Calculated properties

Formula, Symmetry, System, Theory, Remark, Result
KY₂AgO₄, No. 12, "(010) slab, film thickness 3.4 Å", PBEsol, -, conduction band minimum below the vacuum level 1.69 eV
L12 Fe₃Ni, No. 221, "neutral v(Ni), cell size N_atoms = 32", PBEsol, doubtful, M_tot per cell 48.5 Bohr magnetons
K₄ZnAs₂, No. 166, "(112̄0) slab, film thickness 14.2 Å", RPBE, doubtful: it includes the strain energy of another functional's geometry, specific surface energy 0.25 J/m2
Co3NiSi8, Cmmm, -, PBEsol, -, a-axis length 7.537 Å; b lattice parameter 10.64 Å; lattice parameter c 3.757 Å